Computed values

| Crystal | Symmetry | Case | Theory | Remark | Heat of formation [eV/atom] |
|---|---|---|---|---|---|
| tetragonal Ca2TiSnO6 (calcium titanium tin oxide) | P4/mmm | - | SevenNet-0 (machine-learned potential) | - | -2.61 |
| ThNiSn | F-43m | - | AM05 | - | -0.70 |
| Heusler Ni2MnGe | Fm-3m | - | PW91 | - | -0.20 |
| AlGaN2 | C2/m | - | DFT-LDA | - | -0.77 |
| BaSrGe2O6 | P4/mmm | - | PBE+D3(BJ) | - | -2.18 |
| tetragonal SnMg2SiN4 | I-4 | - | PET-OMat-S+D3(BJ) (machine-learned potential) | - | -0.90 |
| trigonal ZnCdSSe | P3m1 | - | PBE+D3(BJ) | doubtful: it includes the strain energy of another functional's geometry | -0.61 |
| In4P3As | Cm | - | DFT (PBEsol) | - | -0.20 |
| trigonal ordered Sn1.5Ge0.5C | P3m1 | - | PET-OMat-S (machine-learned potential) | doubtful: it includes the strain energy of another functional's geometry | 0.72 |
| cubic Sc3TiN4 (scandium titanium nitride) | Pm-3m | - | DFT (PBEsol) | - | -2.03 |
| hexagonal LiBaP (lithium barium phosphide) | P-6m2 | - | PET-MAD-S 1.6 (machine-learned potential) | - | -1.08 |
| monoclinic Li2TaNbO6 (lithium tantalum niobium oxide) | C2 | - | MS2 | doubtful: it includes the strain energy of another functional's geometry | -2.61 |
| tetragonal TiTa2Co9 intermetallic | P4/mmm | - | DFT (PBEsol) | - | -0.28 |
| triclinic Sc2GaAl3N6 (scandium gallium aluminum nitride) | P-1 | - | DFT (PBE) | - | -1.13 |
| Sn5GeSi2 | Cm | - | PET-OMat-S (machine-learned potential) | - | 0.11 |
| trigonal W2Ti4CN | P-3m1 | - | DFT (PBEsol) | doubtful: it includes the strain energy of another functional's geometry | -0.63 |
| orthorhombic Pb2SbVO6 | Amm2 | - | DFT (PBEsol) | - | -1.60 |
| AlB2N3 | Fmm2 | - | DFT-LDA | doubtful: it includes the strain energy of another functional's geometry | -1.27 |
| tetragonal Ba3HfPb2O9 (barium hafnium lead oxide) | P4/mmm | - | WC | doubtful: it includes the strain energy of another functional's geometry | -2.30 |
| trigonal Hf3W3Al2C4 (hafnium tungsten aluminum carbide) | P3m1 | - | DFT (PBEsol) | - | -0.38 |
| rhombohedral SnCd2SiO6 | R3 | - | MACE-MPA-0+D3(BJ) (machine-learned potential) | - | -1.91 |
| orthorhombic Hf2TiTaSi4 (hafnium titanium tantalum silicide) | Pmm2 | - | DFT (PBE) | - | -0.40 |
| SbHF2 | P4/mmm | - | DFT-LDA | - | -1.42 |
| rhombohedral WTiCN | R3m | - | DFT (PBE) | - | -0.69 |
| InSb3Se3Te3 | R3m | - | PET-OMat-S+D3(BJ) (machine-learned potential) | - | -0.23 |
| tetragonal ordered SnTe0.5Se0.5 | P4/mmm | - | PET-MAD-S 1.6 (machine-learned potential) | doubtful: it includes the strain energy of another functional's geometry | -0.32 |
| Re2CuAl | Pmmm | - | r2SCAN+rVV10 | doubtful: it includes the strain energy of another functional's geometry | 0.22 |
| rhombohedral LaSbTi2O6 | R3 | - | DFT (PBEsol) | doubtful | -2.79 |
| tetragonal Pb2SnTiO6 (lead tin titanium oxide) | P4/mmm | - | DFT (PBE) | doubtful: it includes the strain energy of another functional's geometry | -1.74 |
| rhombohedral ZnHgSeTe | R3m | - | DFT (r2SCAN) | doubtful: it includes the strain energy of another functional's geometry | -0.45 |
| hexagonal ZnMgGeSb2 | P-6m2 | - | DFT-LDA | - | 0.10 |
| trigonal Sc2Ge2Te5 | P-3m1 | P-3m1 configuration, 14% heteroatomic pairs | rev-vdW-DF2 | - | -0.71 |